Computed values

formula  system  method  remark  result
Ru (0001), bare  reaction [C4H7O]* + MoO2Cl2 → Cl* + [C4H7O]MoO2Cl* at a full inhibitor layer of butanal (bound by butanal → C4H7O* + ½ H2; 3.8 per nm²), 1.57 nm² cell, gas at 10 Pa  transition-state theory on rev-vdW-DF2//r²SCAN+rVV10  not checked against measurements; from a constrained structure, not a true saddle; with estimated vibrations  log10 of the back-reaction rate constant in s⁻¹ at 400 °C 11.9
bare Cu(100)  reaction Ru(EtCp)2 → C14H17Ru* + H* (by C-H scission; Ru(EtCp)2 = bis(ethylcyclopentadienyl)ruthenium) at a full inhibitor layer of aniline (bound by aniline → C6H6N* + ½ H2; 3.9 per nm²), 1.01 nm² cell, gas at 10 Pa  transition-state theory on r²SCAN+rVV10  not checked against measurements; with estimated vibrations  log10 of the back-reaction rate constant in s⁻¹ at 250 °C 8.4; log10 of the probability of reaction per gas-surface collision at 250 °C -23.2
clean TiN(100) surface  reaction C7H5O2* → C7H5O* + O* at a full inhibitor layer of benzoic acid (bound by PhCOOH → C7H5O2* + ½ H2; 5.6 per nm²), 1.78 nm² cell  transition-state theory on optB88-vdW//r²SCAN+rVV10  r2SCAN+rVV10 missed its lab check on layers' densities and losses; the products may lie far above their lowest places; with estimated vibrations  log10 of the back-reaction rate constant in s⁻¹ at 250 °C 9.6
W (110), bare  reaction Hf(NMe2)4 → C8H23HfN4* + H* (by C-H scission; Hf(NMe2)4 = tetrakis(dimethylamido)hafnium) at a full inhibitor layer of FC6H4NH2 (bound by FC6H4NH2 → C6H5NF* + ½ H2; 2.7 per nm²), 1.48 nm² cell, gas at 10 Pa  transition-state theory on r²SCAN+rVV10  not checked against measurements; a product has no bond to the surface, and might desorb; other bonds change too; with estimated vibrations  log10 of the back-reaction rate constant in s⁻¹ at 250 °C -1.0
amorphous HfO<sub>2</sub> with 6.7 OH per 100 Å² of surface  reaction O-H* + Y(MeCp)3 → O-Y(MeCp)2* + MeCpH (Y(MeCp)3 = tris(methylcyclopentadienyl)yttrium), 1.19 nm² cell, gas at 10 Pa  transition-state theory on HSE06-D3(BJ)//r²SCAN+rVV10  r2SCAN+rVV10 missed its lab check on sticking probabilities; a lower path may exist; one patch of a glass that a learned potential made  log10 of the back-reaction rate constant in s⁻¹ at 250 °C 9.6; log10 of the probability of reaction per gas-surface collision at 250 °C 0.0
Mo (110), bare  reaction C8H17S* → C8H17* + S* at a full inhibitor layer of 1-octanethiol (bound by OctSH → C8H17S* + ½ H2; 5.9 per nm²), 1.54 nm² cell  transition-state theory on r²SCAN+rVV10  this method missed its lab check on layers' densities and losses; the products may lie far above their lowest places; with estimated vibrations  log10 of the back-reaction rate constant in s⁻¹ at 250 °C 8.3